Calculated properties

Q: What does r2SCAN give for trigonal LaHf2N3 [P-3m1] (face: (0 0 1))?
A: The γ_(001) for the most stable termination is 1.69 J m-2 and the (001) work function for the energetically most favorable termination is 3.12 eV.

Q: What does r2SCAN give for LaPdGe [P63/mmc] (face: (0 0 1), element: Pd)?
A: The γ_(001) for the most stable termination is 0.89 J m-2, the (001) work function for the energetically most favorable termination is 3.09 eV and the Pd fraction of the (001) surface in top view is 23 %.

Q: What does r2SCAN give for hexagonal KLaF4 [P-6] (face: (0 0 1))?
A: The γ_(001) for the most stable termination is 0.49 J m-2.